DFT results

Q: What does isotropic Eliashberg theory in PBEsol give for Ti2NbB2 in P4/mbm?
A: The T_c (isotropic Migdal–Eliashberg) is 3.6 K.